Q: What does GFN1-xTB (tight binding) give for W2Mo2S7Se in P3m1 (-1% biaxial strain in the (0001) plane) (remark: doubtful: it relaxed to a cell whose proportions differ from the given one's by over 8%)?
A: The volume is 17.2 Å³/atom.